According to r2SCAN, Ba3Sn (P6_3/m) has a distance between the nearest barium and tin atoms of 3.56 Å.
At the r2SCAN level, Fe4HfIr (F-43m) shows a distance between nearest iron atoms of 2.42 Å, a distance between the nearest iron and iridium atoms of 2.84 Å and a distance between the nearest hafnium and iron atoms of 2.85 Å.
At the r2SCAN level, Cr4MnRh15 (P4/mmm) shows an average volume per atom of 14 Å³/atom.
At the r2SCAN level, AgMnZn3 (Cmcm) shows a density of states at the Fermi level of 0.23 per eV per atom.
At the r2SCAN level, Au5Si2Sr (Immm) shows an unscreened Drude plasma energy of 4.94 eV, a lowest principal unscreened plasma frequency of 4.78 eV, a lowest plasmon energy of 11.94 eV, a −ε1/ε2 at 633 nm of 0.32, a solar absorptance αs (opaque) of 39 % and a light transmittance τv of a 10 nm layer of 31 %.
At the r2SCAN level, TeZr3 (P4/mmm) shows a DOS at EF with SOC of 0.72 per eV per atom.
According to r2SCAN+U shifted to the HSE06 gap, CaF6KMo (P-31c) has a RI (long-wavelength limit) of 1.46, an electronic contribution to the dielectric constant of 2.13, an index of refraction n for 589 nm light of 1.47, a long-wavelength birefringence of 0.029, a birefringence at 589 nm of 0.031 and a constringence of 66.
According to HSE06, AgAuO4Pt (Imma) has a computed E_gap of 0.9 eV.
At the r2SCAN level, monoclinic AgCNS shows an electron effective mass me* along the b direction of 0.68 m₀, an electron effective mass along c of 1.8 m₀ and an effective electron mass along a* of 3.8 m₀.
At the r2SCAN+rVV10 level, Ba2LaRbTe4 (P2/m) shows a conduction-band density-of-states effective mass of 0.70 m₀, an effective density of states in the conduction band at 300 K of 1.5e+19 cm⁻³, an energy of the next conduction band above the lowest one of 1.03 eV, an effective mass of a hole (m*h) of 0.83 m₀, a m*_DOS,h of 0.92 m₀ and a 300 K effective density of valence-band states NV of 2.2e+19 cm⁻³.
At the r2SCAN + spin-orbit coupling level, Cs2O2STi (Cmcm) shows a valence-band spin-splitting energy of 0.00 meV, a valence-band spin-splitting coefficient α of 0.00 eV Å, a conduction-band spin splitting of 0.00 meV and a spin-splitting parameter α of the conduction band of 0.00 eV Å.
According to r2SCAN+rVV10, ClCuF (Pmmn) has a m*_DOS,h of 13 m₀, a 300 K effective density of valence-band states NV of 1.2e+21 cm⁻³ and a splitting between the top valence band and the next same-spin band of 0.00 eV.